First-principles data

At the RPBE at r2SCAN's lattice level, N$_\text{Ga}$ in wurtzite gallium nitride [P6$_3$mc, #186] (q = +3, point group Cs) shows a d$_{min}$(N–N) at the defect of 1.340 Å.